Within r2SCAN meta-GGA, α-CsSO2F is found to have an effective mass of electrons of 4.80 m0.

In4Br7 (R-3m, #166) was studied in r²SCAN+rVV10, where its effective mass of electrons equals 0.57 m0.

C12H12N2OS (P21, #4) was studied in r²SCAN+rVV10, where its effective mass of electrons equals 3.30 m0.

SbPF6 (Pm, #6) was studied in r²SCAN+rVV10, where its effective mass of electrons equals 2.50 m0.

Within r²SCAN+rVV10, C16H10CdN6S2 (P-1) is found to have an effective mass of electrons of 9.10 m0.

Within r²SCAN+rVV10, Rb2PuI2Cl4 (C2/m, #12) is found to have an effective mass of electrons of 20.00 m0.

Within r²SCAN+rVV10, Sn2Se3S (Pm, #6) is found to have an effective mass of electrons of 0.44 m0.

BaCaPb (Pnma, #62) was studied in r2SCAN meta-GGA, where its effective mass of electrons equals 0.30 m0.